With HISS, we obtain for interstitial hydrogen near the interface between amorphous SiO2 and amorphous InGaZnO4 in model 2 (1.5 Å into the amorphous SiO2 from interface 1, bonded to 1 O at charge +1, bonded to 1 O at charge -1, Fermi level at the VBM of amorphous InGaZnO4, against H2 molecules) (remark: one site in one model; includes a wider rearrangement of the stack; the H stays a proton, with its electrons on the stack's own atoms; not checked against measurements) a formation energy for a defect charge of -1 of 4.33 eV.

With r2SCAN+rVV10, we obtain for the reaction Zr(NMe2)4 → C8H23N4Zr* + H* (by C-H scission; Zr(NMe2)4 = tetrakis(dimethylamido)zirconium) at a full inhibitor layer of butanethiol (bound by BuSH → C4H9* + S* + ½ H2; 2.7 per nm²), less one molecule per cell, on W(110) (clean surface) (supercell area of 1.48 nm²) (remark: not checked against measurements; other bonds change too; the top may be a constrained point on the way into the layer) an apparent barrier (transition state vs. separated reactants) of -0.96 eV and a change in transition-state energy on inhibition, inhibited minus uninhibited, most favourable site on each surface of 2.82 eV.